| Compound | Case | Functional | Remark | N 1s XPS binding energy referred to the vacuum level of the surface before adsorption and calibrated to a single measured peak [eV] | XPS chemical shift of N 1s from the substrate component [eV] | ΔBE_initial(N 1s) vs. substrate peak [eV] | Screening component of the substrate-referenced nitrogen 1s binding-energy shift [eV] |
|---|---|---|---|---|---|---|---|
| beta-Si₃N₄ (0001) (clean surface) | surface N atom (bonded to 2 Si, and to Al of the adsorbate; 0.4 Å below the adsorbate-free surface's top heavy atom; one of 3 alike) beside reacted AlMe3 (split into Al (on N) and 3 × CH3 (on Si)), coverage 0.67 per nm² | r2SCAN ΔSCF on r2SCAN+rVV10 geometries | its lab check passed, but had no case like this; the surface is metastable, as it has a lower form; other products may be lower | 402.52 | -0.12 | -0.06 | -0.06 |